the reaction Si2Cl6* → SiCl2SiCl3* + Cl* on Mo/Si-terminated tetragonal MoSi2(110)
functional: optB88-vdW//rev-vdW-DF2
remark: the same calculation in rev-vdW-DF2 missed its lab check; the barrier may be too low, as DFT didn't follow the whole path; it probably has a faster way to split
forward activation barrier from the adsorbed reactant: 0.06 eV
saddle-point energy with respect to the gaseous reactant: -2.05 eV

CH2OH(ads) → HCHO(ads) + H(ads) on the Rh(100) surface
functional: optB88-vdW//rev-vdW-DF2
remark: the same calculation in rev-vdW-DF2 missed its lab check
forward activation barrier from the adsorbed reactant: 0.61 eV

the reaction MoI4* → MoI3* + I* on Mo(110) precovered with 10.7 H per nm², 1.12 nm² cell
functional: r2SCAN+rVV10//rev-vdW-DF2
remark: the same calculation in rev-vdW-DF2 missed its lab check on clean surfaces' barriers; it may split as it lands; the barrier may be too high, as the path starts above the reactants' lowest state
forward activation barrier from the adsorbed reactant: 0.85 eV

CH2CHCCCHCHC(ads) → CHCHCCCHCHC(ads) + H(ads) on the Ir(100) surface
functional: optB88-vdW//rev-vdW-DF2
remark: the same calculation in rev-vdW-DF2 missed its lab check
forward activation barrier from the adsorbed reactant: 0.41 eV

step CH3CH2I* → CH3CHI* + H* on DMBD-precovered Ru(0001) (1.3 DMBD/nm²), 1.59 nm² cell, dmbd: 2,3-dimethylbutadiene
functional: r2SCAN+rVV10//rev-vdW-DF2
remark: the same calculation in rev-vdW-DF2 missed its lab check on clean surfaces' barriers; only an estimate, as no saddle converged; further bonds break past the saddle; the top lies below the separated reactants or products
forward activation barrier from the adsorbed reactant: 0.61 eV
activation barrier for the back reaction starting from separately adsorbed products: -0.89 eV